* CoAlO3 in R-3, (11-20) surface plane, 4.8 Å thick film: PET-MAD-S 1.6 (machine-learned potential) surface energy 2.24 J/m^2
* CaPbS2 in R-3m, (11-20) surface plane, 6.1 Å thick film: PBEsol surface energy 0.84 J/m^2
* m-ZrO2, (001) surface plane, 7.8 Å thick film: PBE (remark: doubtful: it includes the strain energy of another functional's geometry) surface energy 1.17 J/m^2; vs experiment: ZrO2 (monoclinic, P21/c): mean surface energy 2.9 J/m² (surface enthalpy, hydrated surface, averaged over facets, calorimetry on nanoparticles)
* HfWN2 in P-6m2, (11-20) surface, 7.3 Å film: revPBE (remark: doubtful: it includes the strain energy of another functional's geometry) surface energy 2.30 J/m^2
* Ta2O5 in Pmmn, (010) surface plane, 13.1 Å thick film: PBE surface energy 0.60 J/m^2
* α-cristobalite SiO2, (001) surface plane, 7.1 Å thick film: PBE surface energy 1.90 J/m^2; vs experiment: SiO2 (amorphous, fused silica): mean surface energy 0.3 J/m² (approximate, solid-vapour)
* monteponite (CdO), (110) surface plane, 6.6 Å thick film: BLYP (remark: doubtful: it includes the strain energy of another functional's geometry) surface energy 0.88 J/m^2; vs experiment: CdO (Fm-3m): mean surface energy 0.5 J/m² (rough surface enthalpy from heat of dissolution of powder, heat of solution calorimetry)
* V2MnFe in P4/mmm, (110) surface plane, 8.0 Å thick film: PBEsol surface energy 3.02 J/m^2